Relaxed structures from a DFT study of an O vacancy near the interface of SiO2 on the polar faces of Al0.25Ga0.75N

They can include metastable forms and reference structures, such as a clean host or a free molecule. Learned potentials proposed many of the starting structures, and made any amorphous part.

A reaction's end (Al20Ga59H7N75O72Si33, charge +1), relaxed in r2SCAN:
266
Lattice="11.4786 0 0 -0.4415 11.4701 0 0.8757 -0.6175 24.9292" pbc="T T T"
N 2.282 8.839 0.405
N 8.52 7.211 0.487
N 6.219 4.926 0.642
N 4.621 11.071 0.589
N 9.425 4.185 0.66
N 0.193 6.455 0.685
N 5.396 7.917 0.666
N 7.229 1.925 0.842
N 10.764 9.59 0.843
N 7.786 10.34 0.825
N 1.879 0.425 0.872
N 10.37 1.146 0.919
N 1.04 3.401 0.871
N 3.247 5.72 0.913
N 4.127 2.716 0.98
Ga 8.031 5.423 1.219
Ga 10.314 7.732 1.239
Ga 4.086 9.31 1.211
Ga 3.749 0.861 1.334
Ga 11.166 4.717 1.349
Ga 1.895 7.073 1.336
Ga 7.228 8.532 1.307
Al 1.054 10.084 1.312
Ga 6.797 0.106 1.351
Ga 9.018 2.416 1.398
Al 5.023 6.174 1.386
Al 9.483 10.871 1.442
Al 0.583 1.66 1.479
Ga 5.916 3.202 1.457
Ga 2.77 3.934 1.534
N 8.027 5.46 3.21
N 10.281 7.731 3.208
N 7.155 8.497 3.245
N 4.103 9.232 3.209
N 1.106 9.996 3.21
N 6.776 0.104 3.293
N 3.729 0.864 3.296
N 0.623 1.653 3.334
N 8.977 2.421 3.337
N 11.174 4.707 3.288
N 5.008 6.223 3.276
N 1.966 7.036 3.295
N 9.444 10.805 3.309
N 5.915 3.228 3.38
N 2.802 3.995 3.431
Ga 1.951 0.344 3.902
Ga 10.318 1.134 3.945
Ga 9.389 4.225 3.925
Al 6.323 4.985 3.929
Al 3.262 5.759 3.94
Ga 0.158 6.494 3.909
Ga 8.514 7.231 3.888
Al 5.423 7.996 3.873
Al 2.384 8.78 3.913
Ga 10.781 9.514 3.879
Ga 7.66 10.288 3.925
Ga 4.578 11.029 3.927
Ga 7.211 1.894 3.964
Ga 4.142 2.659 3.972
Ga 1.015 3.44 3.987
N 1.94 0.352 5.838
N 6.328 4.983 5.819
N 3.236 5.77 5.832
N 8.525 7.255 5.84
N 5.415 8.036 5.78
N 2.408 8.753 5.827
N 10.777 9.523 5.819
N 10.318 1.123 5.872
N 7.192 1.85 5.898
N 4.124 2.657 5.901
N 0.99 3.453 5.905
N 9.442 4.227 5.87
N 0.185 6.461 5.868
N 7.624 10.318 5.875
N 4.602 11.015 5.887
Al 1.929 6.995 6.445
Al 6.768 0.099 6.493
Ga 3.704 0.848 6.499
Ga 0.615 1.629 6.498
Ga 8.98 2.409 6.469
Ga 5.905 3.197 6.51
Ga 2.784 3.967 6.476
Al 11.179 4.707 6.478
Ga 8.082 5.474 6.53
Ga 5.016 6.257 6.522
Ga 10.301 7.755 6.477
Ga 7.177 8.515 6.507
Al 4.146 9.265 6.47
Ga 1.057 10.043 6.479
Ga 9.431 10.79 6.464
N 1.93 6.969 8.34
N 6.764 0.114 8.387
N 3.676 0.892 8.448
N 0.652 1.582 8.435
N 8.979 2.392 8.385
N 2.814 3.925 8.407
N 11.183 4.677 8.357
N 10.279 7.779 8.42
N 4.183 9.238 8.379
N 1.069 10.102 8.439
N 9.441 10.774 8.396
N 5.87 3.234 8.458
N 8.038 5.451 8.479
N 5.064 6.252 8.511
N 7.137 8.487 8.47
Ga 2.384 8.766 8.938
Ga 10.31 1.109 8.994
Ga 7.212 1.913 9.043
Al 4.12 2.682 8.962
Ga 9.417 4.172 9.04
Ga 0.12 6.472 8.966
Ga 7.661 10.288 9.019
Ga 4.566 11.049 9.048
Al 1.962 0.377 9.072
Ga 1.033 3.398 9.058
Ga 3.276 5.692 9.053
Ga 8.518 7.246 9.124
Ga 10.779 9.545 9.096
Al 6.324 4.957 9.154
Al 5.426 8.014 9.17
N 4.09 2.731 10.797
N 10.303 1.122 10.896
N 9.434 4.106 10.948
N 0.156 6.493 10.889
N 2.364 8.692 10.871
N 7.696 10.291 10.936
N 1.998 0.394 11.021
N 7.258 1.915 10.991
N 0.995 3.312 11.001
N 3.206 5.727 11.037
N 4.536 11.025 11.031
N 6.318 4.934 11.114
N 8.54 7.244 11.063
N 10.829 9.581 11.093
Al 1.878 6.958 11.213
N 5.346 8.079 11.161
Ga 6.796 0.113 11.544
Ga 3.814 1.006 11.538
Ga 11.2 4.675 11.542
Al 0.553 1.542 11.584
Al 9.023 2.371 11.578
Ga 5.824 3.083 11.594
Ga 1.18 10.055 11.588
Ga 9.434 10.834 11.561
Ga 2.751 3.895 11.672
Ga 8.163 5.409 11.685
Ga 7.221 8.539 11.704
Al 3.949 9.337 11.679
Ga 4.977 6.216 11.825
Ga 10.332 7.743 11.767
O 5.077 1.944 13.038
O 2.702 9.731 13.129
O 11.711 0.949 13.198
H 2.804 3.789 13.19
O 6.935 -0.081 13.314
O 9.305 2.125 13.271
O 11.385 5.129 13.284
H 10.535 7.857 13.281
O 8.687 5.241 13.401
O 7.527 8.901 13.474
O 4.984 6.031 13.653
O 9.085 11.026 13.749
Si 10.292 1.071 13.977
Si 7.5 10.395 14.06
Si 10.079 5.219 14.211
Si 5.201 2.232 14.653
O 3.253 7.667 14.664
Si 3.005 9.254 14.702
O 6.373 3.378 14.789
Si 4.133 6.333 14.99
O 4.4 10 14.963
O 3.715 2.669 15.123
O 10.149 3.984 15.247
O 10.086 6.532 15.2
O 2.999 5.194 15.267
O 10.617 1.436 15.516
O 5.598 0.984 15.591
O 6.928 10.46 15.586
O 1.147 3.212 15.703
Si 2.688 3.702 15.817
O 1.861 9.542 15.811
O 7.742 5.554 15.921
Si 5.38 10.887 15.891
Si 11.06 2.931 16.031
Si 7.116 4.035 16.085
Si 8.933 6.64 16.308
O 5.029 6.55 16.37
O 8.609 8.235 16.54
O 10.888 9.647 16.659
O 8.13 2.97 16.761
Si 0.941 9.376 17.149
O 5.922 4.231 17.17
O 3.014 3.7 17.383
Si 9.442 9.365 17.365
O 4.907 10.535 17.394
O 10.619 3.033 17.601
Si 5.579 5.724 17.691
O 8.578 10.711 17.666
O 9.453 6.158 17.77
O 1.045 7.906 17.882
Si 9.063 2.932 18.098
O 1.429 10.497 18.241
O 6.901 6.242 18.537
Si 3.108 4.554 18.722
O 4.375 5.574 18.76
O 8.876 1.558 18.909
O 1.794 5.487 18.89
Si 8.422 5.746 18.949
O 9.856 8.872 18.861
Si 4.926 10.982 18.945
Si 8.456 0.012 18.999
O 4.467 0.854 19.145
O 8.572 4.133 19.09
O 6.883 -0.082 19.239
Si 1.369 7.012 19.213
Si 1.668 -0.437 19.768
O 3.312 3.399 19.826
O 2.636 7.718 19.942
O 4.448 9.696 19.852
O 2.089 1.104 20.015
Si 3.55 1.822 20.085
Si 9.941 9.809 20.191
O 11.167 10.848 20.177
O 8.917 6.454 20.32
O 11.599 6.849 20.258
O 8.64 10.741 20.305
Si 3.24 9.011 20.694
O 2.095 10.141 20.808
Si 10.215 7.101 21.047
O 10.072 8.689 21.329
O 4.299 1.908 21.514
O 5.799 -0.191 22.144
O 3.565 8.451 22.227
Si 5.232 1.227 22.613
O 5.609 4.475 22.56
O 10.174 6.471 22.582
Si 4.618 5.623 22.947
O 3.074 5.349 23.13
O 5.982 8.592 23.178
O 10.266 1.961 23.34
O 8.887 4.156 23.335
O 11.659 4.268 23.309
O 1.335 7.476 23.304
O 6.34 2.139 23.38
O 7.482 6.263 23.399
O 8.177 -0.574 23.546
O 1.565 0.948 23.52
Si 2.59 8.438 23.55
O 8.704 8.355 23.538
Ga 5.996 10.36 23.546
Ga 7.081 3.861 23.584
O 2.068 9.964 23.589
O 10.336 10.376 23.588
Ga 1.234 5.694 23.658
Si 9.027 6.786 23.68
O 4.141 0.74 23.778
Si 10.305 3.5 23.771
Si 6.184 7.187 23.831
Ga 11.298 0.611 23.871
Si 8.87 9.88 23.983
Si 2.736 0.017 24.053
H 8.079 1.283 24.746
H 11.582 9.049 24.75
H 1.945 2.729 24.777
H 5.058 2.157 24.895
H 3.926 4.946 24.857

A reaction's end (Al20Ga59H7N75O72Si33, charge +1), relaxed in r2SCAN:
266
Lattice="11.4786 0 0 -0.4415 11.4701 0 0.8757 -0.6175 24.9292" pbc="T T T"
N 2.33 8.833 0.417
N 8.559 7.064 0.455
N 5.578 7.962 0.628
N 4.62 11.066 0.573
N 9.459 4.115 0.723
N 6.288 4.885 0.717
N 3.354 5.771 0.677
N 0.214 6.421 0.713
N 1.892 0.415 0.838
N 1.077 3.39 0.836
N 10.779 9.544 0.825
N 10.392 1.106 0.895
N 7.249 1.893 0.859
N 4.161 2.695 0.935
N 7.82 10.314 0.857
Ga 10.348 7.683 1.225
Ga 4.142 9.279 1.161
Ga 3.745 0.848 1.319
Ga 8.083 5.354 1.344
Al 5.083 6.214 1.323
Ga 1.96 7.046 1.28
Al 1.083 10.061 1.269
Ga 6.797 0.072 1.35
Al 0.614 1.652 1.442
Ga 9.04 2.346 1.434
Ga 2.831 4 1.397
Ga 11.218 4.687 1.378
Ga 7.355 8.48 1.351
Al 9.521 10.838 1.443
Ga 5.933 3.156 1.493
N 5.055 6.225 3.233
N 2.009 7.014 3.25
N 10.311 7.71 3.201
N 4.151 9.212 3.179
N 1.136 9.981 3.182
N 6.804 0.081 3.292
N 3.752 0.853 3.276
N 0.652 1.644 3.304
N 2.846 4.007 3.332
N 11.206 4.684 3.302
N 8.071 5.431 3.275
N 7.224 8.47 3.271
N 9.485 10.789 3.307
N 9.007 2.389 3.358
N 5.942 3.207 3.396
Ga 1.974 0.326 3.878
Ga 10.364 1.113 3.949
Ga 4.15 2.656 3.941
Ga 1.076 3.43 3.95
Al 6.342 4.974 3.932
Al 3.307 5.754 3.896
Ga 0.204 6.48 3.888
Ga 8.569 7.211 3.927
Al 5.467 7.987 3.858
Al 2.424 8.763 3.872
Ga 10.821 9.493 3.867
Ga 7.701 10.277 3.927
Ga 4.6 11.011 3.909
Ga 7.235 1.867 3.976
Ga 9.436 4.187 3.955
N 1.965 0.341 5.817
N 6.353 4.975 5.817
N 3.269 5.759 5.796
N 5.449 8.028 5.767
N 2.439 8.742 5.796
N 10.808 9.509 5.809
N 10.352 1.11 5.872
N 7.219 1.838 5.903
N 4.143 2.651 5.874
N 1.029 3.443 5.875
N 9.475 4.209 5.886
N 0.22 6.451 5.851
N 8.561 7.241 5.862
N 7.655 10.311 5.874
N 4.628 11.007 5.872
Al 1.963 6.986 6.421
Al 6.792 0.086 6.489
Ga 3.727 0.841 6.479
Ga 0.65 1.623 6.487
Ga 9.01 2.392 6.473
Ga 5.924 3.187 6.497
Ga 2.814 3.964 6.46
Al 11.219 4.696 6.466
Ga 8.108 5.459 6.534
Ga 5.041 6.251 6.511
Ga 10.342 7.743 6.478
Ga 7.207 8.506 6.505
Al 4.173 9.255 6.452
Ga 1.09 10.032 6.461
Ga 9.466 10.777 6.462
N 11.212 4.67 8.346
N 1.958 6.964 8.318
N 6.786 0.108 8.382
N 3.698 0.888 8.43
N 0.678 1.58 8.424
N 9.003 2.385 8.386
N 5.89 3.23 8.445
N 2.837 3.923 8.392
N 10.309 7.773 8.418
N 4.206 9.234 8.363
N 1.096 10.097 8.423
N 9.469 10.767 8.393
N 8.061 5.444 8.479
N 5.087 6.25 8.498
N 7.162 8.483 8.464
Al 4.141 2.678 8.947
Ga 2.408 8.761 8.926
Ga 10.337 1.103 8.989
Ga 7.231 1.91 9.034
Ga 9.445 4.167 9.034
Ga 3.299 5.69 9.04
Ga 0.15 6.465 8.957
Ga 7.686 10.284 9.013
Ga 4.584 11.046 9.034
Al 1.985 0.371 9.062
Ga 1.058 3.394 9.053
Al 6.343 4.954 9.145
Ga 8.544 7.243 9.116
Ga 10.81 9.54 9.094
Al 5.448 8.012 9.157
N 4.105 2.731 10.781
N 10.321 1.122 10.889
N 9.453 4.109 10.944
N 0.179 6.492 10.881
N 2.385 8.69 10.858
N 7.717 10.294 10.928
N 2.013 0.395 11.011
N 7.271 1.919 10.982
N 1.011 3.313 10.998
N 3.224 5.726 11.021
N 4.55 11.028 11.02
N 6.33 4.937 11.106
N 8.56 7.247 11.053
N 5.365 8.084 11.145
N 10.853 9.583 11.09
Al 1.899 6.959 11.205
Ga 6.813 0.115 11.526
Ga 3.825 1.009 11.527
Ga 11.216 4.677 11.543
Al 0.569 1.541 11.581
Al 9.038 2.372 11.567
Ga 5.836 3.086 11.587
Ga 1.204 10.056 11.602
Ga 9.456 10.834 11.555
Ga 2.771 3.896 11.66
Ga 8.176 5.413 11.671
Ga 7.239 8.542 11.694
Al 3.965 9.34 11.659
Ga 4.991 6.224 11.81
Ga 10.354 7.744 11.758
O 5.068 1.974 13.036
O 2.653 9.76 13.109
O 11.718 0.947 13.195
H 2.826 3.796 13.177
O 6.941 -0.069 13.297
O 9.315 2.131 13.259
O 11.377 5.155 13.282
H 10.552 7.861 13.273
O 8.678 5.267 13.394
O 7.531 8.91 13.464
O 4.968 6.088 13.64
O 9.086 11.035 13.751
Si 10.297 1.078 13.973
Si 7.498 10.405 14.048
Si 10.067 5.248 14.207
Si 5.187 2.277 14.648
O 3.224 7.717 14.656
Si 2.964 9.302 14.692
O 6.353 3.431 14.774
O 4.358 10.065 14.914
Si 4.109 6.381 14.972
O 3.708 2.712 15.141
O 10.128 4.006 15.234
O 2.977 5.235 15.228
O 10.071 6.559 15.2
O 10.613 1.459 15.511
O 5.607 1.028 15.57
O 6.9 10.467 15.564
O 1.129 3.244 15.673
Si 2.665 3.753 15.805
O 1.83 9.599 15.812
O 7.72 5.598 15.913
Si 5.358 10.923 15.852
Si 11.046 2.959 16.016
Si 7.087 4.084 16.076
Si 8.912 6.679 16.303
O 5.003 6.596 16.351
O 8.585 8.274 16.533
O 10.841 9.702 16.646
O 8.102 3.017 16.748
Si 0.893 9.429 17.142
O 5.886 4.278 17.156
O 4.867 10.576 17.347
O 2.945 3.793 17.376
Si 9.402 9.414 17.36
O 10.6 3.074 17.584
Si 5.537 5.771 17.679
O 8.525 10.753 17.651
O 9.421 6.206 17.773
O 0.987 7.952 17.852
Si 9.043 2.978 18.078
O 1.348 10.545 18.253
O 6.865 6.28 18.523
Si 3.054 4.63 18.728
O 4.325 5.641 18.735
Si 5.31 -0.414 18.887
O 8.863 1.605 18.891
O 1.74 5.561 18.927
Si 8.379 5.783 18.939
O 9.813 8.935 18.865
Si 8.4 0.071 18.971
O 4.386 0.915 19.069
O 8.545 4.171 19.077
O 6.822 0.021 19.186
Si 1.312 7.094 19.211
Si 1.607 -0.373 19.78
O 3.265 3.455 19.808
O 4.402 9.777 19.794
O 2.565 7.833 19.913
O 2.023 1.175 19.997
Si 3.497 1.877 20.045
O 11.526 6.977 20.247
Si 9.864 9.861 20.204
O 11.117 10.87 20.235
O 8.862 6.467 20.329
O 8.568 10.804 20.287
Si 3.207 9.105 20.664
O 2.078 10.252 20.814
Si 10.139 7.163 21.045
O 4.308 1.934 21.446
O 9.898 8.733 21.353
O 5.795 -0.186 22.091
O 3.572 8.588 22.17
Si 5.211 1.23 22.55
O 10.165 6.513 22.569
O 5.409 4.574 23.102
O 5.816 8.544 23.204
O 6.366 2.121 23.302
O 11.532 4.272 23.296
O 7.463 6.168 23.313
O 1.51 7.319 23.263
O 10.154 1.926 23.396
O 2.755 4.605 23.365
O 1.499 0.844 23.469
O 8.945 4.328 23.488
H 4.202 6.679 23.528
Si 2.684 8.374 23.522
Ga 5.914 10.354 23.514
O 8.363 8.309 23.647
O 2.033 9.871 23.646
O 10.246 10.293 23.563
O 7.665 10.884 23.601
O 4.101 0.718 23.697
Ga 6.917 3.853 23.741
Ga 1.248 5.568 23.695
Si 9.079 6.053 23.653
Si 4.151 5.225 23.806
Ga 11.238 0.536 23.852
Si 10.33 3.431 23.878
Si 6.874 7.596 23.856
Si 2.71 -0.041 24.008
Si 8.785 9.843 24.018
H 1.975 2.788 24.739
H 11.596 9.002 24.732
H 8.1 1.251 24.764
H 5.123 2.097 24.851

A reaction's end (Al20Ga59H7N75O72Si33, charge +1), relaxed in r2SCAN:
266
Lattice="11.4786 0 0 -0.4415 11.4701 0 0.8757 -0.6175 24.9292" pbc="T T T"
N 2.235 8.868 0.399
N 8.553 7.183 0.474
N 4.611 11.166 0.581
N 9.445 4.171 0.674
N 6.308 4.842 0.725
N 3.346 5.779 0.739
N 0.202 6.468 0.711
N 1.884 0.45 0.848
N 7.258 1.886 0.846
N 1.061 3.423 0.835
N 5.613 7.757 0.777
N 10.732 9.596 0.831
N 7.792 10.333 0.824
N 10.386 1.149 0.908
N 4.166 2.768 0.943
Ga 8.076 5.411 1.25
Ga 10.333 7.727 1.235
Ga 3.802 9.618 1.228
Ga 3.723 0.962 1.321
Ga 11.182 4.724 1.338
Ga 1.941 7.043 1.292
Ga 7.357 8.514 1.335
Al 0.99 10.116 1.288
Ga 6.811 0.088 1.359
Ga 9.036 2.412 1.398
Ga 2.8 4.024 1.412
Al 5.087 6.026 1.437
Al 9.48 10.888 1.435
Al 0.593 1.69 1.455
Ga 5.962 3.147 1.499
H 5.007 8.179 1.483
N 8.057 5.464 3.239
N 10.294 7.741 3.211
N 4.106 9.246 3.158
N 1.113 10.009 3.186
N 6.791 0.1 3.298
N 3.735 0.884 3.279
N 0.638 1.667 3.313
N 8.991 2.422 3.34
N 2.824 4.021 3.348
N 11.191 4.71 3.281
N 5.035 6.212 3.306
N 1.991 7.034 3.265
N 7.188 8.502 3.268
N 9.455 10.817 3.304
N 5.934 3.214 3.409
Ga 1.957 0.358 3.888
Ga 10.339 1.144 3.939
Ga 9.416 4.224 3.931
Al 3.277 5.762 3.928
Ga 0.177 6.498 3.889
Ga 8.541 7.23 3.913
Al 5.454 7.994 3.879
Al 2.379 8.776 3.892
Ga 10.786 9.521 3.874
Ga 7.681 10.292 3.937
Ga 4.592 11.06 3.926
Ga 7.234 1.887 3.979
Ga 4.14 2.686 3.955
Ga 1.048 3.457 3.953
Al 6.356 4.976 3.95
N 1.952 0.358 5.823
N 6.347 4.985 5.832
N 3.247 5.773 5.819
N 5.425 8.048 5.774
N 2.42 8.76 5.804
N 10.791 9.53 5.814
N 10.335 1.128 5.867
N 7.208 1.851 5.907
N 4.13 2.668 5.886
N 1.012 3.461 5.879
N 9.46 4.228 5.874
N 0.201 6.469 5.853
N 8.541 7.26 5.857
N 7.639 10.326 5.882
N 4.612 11.023 5.877
Al 1.942 7 6.433
Al 6.781 0.102 6.498
Ga 3.711 0.86 6.49
Ga 0.631 1.641 6.487
Ga 8.998 2.413 6.471
Ga 5.915 3.199 6.507
Ga 2.795 3.975 6.472
Al 11.2 4.713 6.466
Ga 8.102 5.476 6.537
Ga 5.026 6.26 6.516
Ga 10.322 7.761 6.477
Ga 7.193 8.521 6.511
Al 4.154 9.273 6.465
Ga 1.07 10.052 6.471
Ga 9.449 10.798 6.466
N 11.199 4.682 8.346
N 1.943 6.977 8.326
N 6.773 0.118 8.387
N 3.687 0.899 8.436
N 0.666 1.59 8.425
N 8.992 2.396 8.385
N 2.825 3.932 8.401
N 10.296 7.785 8.418
N 4.192 9.245 8.37
N 1.083 10.109 8.429
N 9.456 10.779 8.395
N 5.88 3.238 8.453
N 8.052 5.455 8.481
N 5.075 6.259 8.503
N 7.148 8.492 8.468
Ga 2.394 8.772 8.935
Ga 10.325 1.114 8.992
Ga 7.223 1.919 9.04
Al 4.13 2.688 8.957
Ga 9.434 4.176 9.035
Ga 3.286 5.7 9.046
Ga 0.136 6.476 8.962
Ga 7.674 10.294 9.017
Ga 4.573 11.056 9.044
Al 1.974 0.383 9.069
Ga 1.045 3.404 9.054
Al 6.334 4.962 9.147
Ga 8.533 7.252 9.12
Ga 10.796 9.551 9.098
Al 5.435 8.02 9.164
N 4.097 2.738 10.788
N 10.314 1.127 10.892
N 9.446 4.11 10.941
N 0.169 6.497 10.884
N 2.374 8.696 10.864
N 7.708 10.297 10.931
N 2.008 0.402 11.016
N 7.266 1.922 10.987
N 1.004 3.317 10.996
N 3.214 5.732 11.025
N 4.543 11.031 11.024
N 6.325 4.939 11.105
N 8.552 7.25 11.057
N 10.844 9.588 11.092
Al 1.889 6.965 11.215
N 5.355 8.085 11.152
Ga 6.805 0.118 11.534
Ga 3.823 1.015 11.545
Ga 11.209 4.68 11.54
Al 0.563 1.546 11.582
Al 9.033 2.377 11.572
Ga 5.83 3.088 11.588
Ga 1.196 10.063 11.603
Ga 9.446 10.839 11.561
Ga 2.761 3.901 11.664
Ga 8.171 5.413 11.673
Ga 7.231 8.544 11.695
Al 3.957 9.345 11.668
Ga 4.984 6.22 11.815
Ga 10.345 7.749 11.763
O 5.06 1.936 13.026
O 2.668 9.758 13.115
O 11.716 0.949 13.194
H 2.811 3.799 13.181
O 6.941 -0.075 13.303
O 9.311 2.127 13.262
O 11.383 5.135 13.281
H 10.548 7.86 13.277
O 8.685 5.237 13.388
O 7.533 8.904 13.464
O 4.975 6.026 13.639
O 9.089 11.029 13.739
Si 10.296 1.074 13.972
Si 7.503 10.398 14.049
Si 10.073 5.223 14.204
Si 5.183 2.231 14.642
O 3.229 7.669 14.601
Si 2.985 9.257 14.682
O 6.36 3.374 14.762
O 4.392 9.991 14.919
Si 4.109 6.339 14.964
O 3.701 2.677 15.113
O 10.137 3.988 15.239
O 2.978 5.2 15.246
O 10.073 6.54 15.185
O 10.61 1.439 15.512
O 5.576 0.976 15.571
O 6.918 10.459 15.568
O 1.13 3.216 15.69
Si 2.671 3.71 15.808
O 1.859 9.534 15.81
O 7.72 5.568 15.887
Si 5.366 10.877 15.86
Si 11.045 2.936 16.028
Si 7.093 4.051 16.056
O 4.999 6.576 16.342
Si 8.912 6.648 16.288
O 8.596 8.245 16.524
O 10.877 9.649 16.634
O 8.105 2.989 16.74
O 5.886 4.25 17.126
Si 0.924 9.367 17.142
Si 9.434 9.374 17.347
O 2.986 3.712 17.373
O 4.889 10.508 17.354
O 10.592 3.037 17.594
O 8.57 10.721 17.643
Si 5.542 5.74 17.661
O 9.425 6.157 17.747
O 1.011 7.891 17.86
Si 9.031 2.944 18.081
O 1.403 10.488 18.236
O 6.87 6.253 18.497
Si 3.086 4.556 18.722
O 4.34 5.59 18.725
O 9.852 8.89 18.845
O 8.829 1.567 18.885
O 1.76 5.474 18.897
Si 8.384 5.756 18.923
Si 4.903 10.962 18.903
Si 8.433 0.015 18.973
O 4.445 0.837 19.08
O 8.537 4.144 19.073
O 6.86 -0.108 19.209
Si 1.331 7.003 19.203
Si 1.658 -0.434 19.764
O 3.32 3.385 19.802
O 4.42 9.678 19.806
O 2.591 7.725 19.914
O 2.1 1.1 20.017
Si 3.569 1.812 20.054
O 11.551 6.855 20.24
Si 9.926 9.821 20.18
O 11.156 10.857 20.184
O 8.866 6.477 20.288
O 8.626 10.757 20.281
Si 3.219 9.002 20.665
O 2.083 10.141 20.798
Si 10.164 7.106 21.029
O 10.027 8.695 21.318
O 4.392 1.885 21.444
O 5.709 -0.3 22.134
O 3.538 8.461 22.196
O 10.098 6.453 22.549
Si 5.268 1.181 22.575
O 5.361 4.245 23.233
O 6.49 1.97 23.3
O 11.599 4.301 23.317
O 2.947 5.365 23.257
O 1.266 7.523 23.332
O 10.238 1.961 23.352
O 8.846 4.154 23.379
O 7.406 6.239 23.43
O 5.837 8.527 23.441
O 1.545 0.959 23.5
Si 2.554 8.451 23.492
Ga 5.98 10.315 23.526
O 7.71 10.843 23.527
O 8.668 8.323 23.551
O 2.074 9.991 23.581
O 10.315 10.371 23.582
O 4.132 0.801 23.749
Ga 7.062 3.741 23.678
Ga 1.2 5.711 23.673
Si 8.965 6.742 23.667
Si 10.278 3.502 23.782
Ga 11.282 0.608 23.854
Si 4.413 5.355 23.867
Si 6.044 7.048 23.915
Si 2.739 0.05 24.019
Si 8.857 9.847 23.973
H 8.082 1.255 24.749
H 1.935 2.763 24.739
H 11.55 9.038 24.736
H 5.122 2.189 24.857
